Computed values

Calculations on a single Ti atom on a free-standing 1H-MoS$_{2}$ sheet one layer thick, with one S vacancy on its upper face, stretched 4% biaxially with r2SCAN+rVV10 (remark: not checked against measurements) yield an E$_{b}$(top→bottom) through the sheet, referenced to the landing site of 2.74 eV and a bottom-to-top penetration barrier (E$_{b}$) from the as-landed adsorbed state of 1.36 eV.